Computed values

When HfCoPdGa (F-43m) is calculated with r²SCAN, the density of states at the Fermi level with spin-orbit coupling is 0.33 per eV per atom.
We ran r²SCAN on Hf4Co2AsP (Pm) and found that its interband imaginary permittivity ε″ at 3 eV is 13 and its interband imaginary permittivity ε″ at 5 eV is 12.
We ran r²SCAN+rVV10 on CsGeICl2 (Cm) and found that its effective electron mass in the c direction is 0.052 m_e, its effective electron mass in the b direction is 1.6 m_e and its me* along a is 1.6 m_e.
We ran r²SCAN on Na3CrH6 (R-3) and found that its shortest Cr–H distance is 1.72 Å and its shortest Na–H distance is 2.19 Å.